| crystal | case | theory | remark | reaction energy with each species adsorbed separately [eV] |
|---|---|---|---|---|
| reaction Rh(acac)(cod)* → Rh(acac)* + cod* on Rh(211) | acac: acetylacetonate, cod: 1,5-cyclooctadiene | optB88-vdW//rev-vdW-DF2 | this method puts whole depositions too far uphill | -0.63 |
| the reaction Ir(chd)* + O* → Ir(cyclo[CH2CHCHCHCHCH])* + OH* on Ir(100) | chd: 1,3-cyclohexadiene | optB88-vdW//rev-vdW-DF2 | this method puts whole depositions too far uphill | -0.38 |